Simulation summary

formula, space group, method, field gradient Vzz (In) [×10²¹ V/m²], field gradient's asymmetry (In), quadrupole coupling size (In) [MHz], highest NQR line (In) [MHz]
La3Rh4In4 intermetallic, "Immm, no. 71", DFT-r2SCAN, -10.0, 0.27, 187, 31.0